First-principles data

We ran PBEsol+D3 on BaSrTl2I6 [R3] ([0001] axis strained by +4.5%, remaining dimensions unchanged) (remark: doubtful: it relaxed to a cell whose proportions differ from the given one's by over 8%) and found that its conduction-band effective mass is 0.85 m_0.
We ran PBEsol on BaAl2ZrO6 [P4/mmm] and found that its conduction-band effective mass is 0.58 m_0.
We ran LDA on Ac2SiI2 [P-3m1] (remark: doubtful: the gap is so narrow that the bands may be inverted) and found that its conduction-band effective mass is 0.25 m_0.
We ran LDA on Cd6S4SeTe [Cm] (remark: doubtful: the gap is so narrow that the bands may be inverted) and found that its conduction-band effective mass is 0.07 m_0.
When LaYSi2O7 [C2/m] (C2 ordered phase, 67% dissimilar pairs) is calculated with r²SCAN, the conduction-band effective mass is 0.61 m_0.
When C8H18N2O4 [C2/m] is calculated with r2SCAN+D3(BJ) (remark: doubtful), the conduction-band effective mass is 2.14 m_0.
When Ga4As3F3 [Cm] is calculated with WC, the conduction-band effective mass is 0.07 m_0.
When chalcopyrite AgAlS2 (applied [110]–[001] shear of +4.5%) is calculated with vdW-DF2, the conduction-band effective mass is 0.21 m_0.
We ran MVS on CsHgTlCl6 [P312] (uniaxially strained by +1% along [11-20]) and found that its conduction-band effective mass is 1.12 m_0.
When TeBr4 [I41/amd] is calculated with PBEsol+D3(BJ), the conduction-band effective mass is 1.21 m_0.
We ran LAK on PbCuF4 [C2/m] and found that its conduction-band effective mass is 1.99 m_0.
We ran HSE06 on GeSi5 [C222] (ε_biax = -1.5% in the (001) plane) and found that its conduction-band effective mass is 0.34 m_0.